Computed values

Calculations on sulfuric acid monohydrate (space group P2$_{1}$/c) with r2SCAN+rVV10 yield an electron effective mass m* of 0.54 mₑ.
Calculations on LaSc$_{4}$S$_{6}$ (space group Cmcm) with r2SCAN yield a calculated energy gap of 0.00 eV.
Calculations on Rh3Pb2Se2 (space group R-3m) with r2SCAN yield a wavelength at the reflectance minimum of 560 nm and a R at the reflectance dip of 44 %.
With r2SCAN, we obtain for LaAgCd (space group P-6m2) a volume per atom of 25.5 Å³/atom.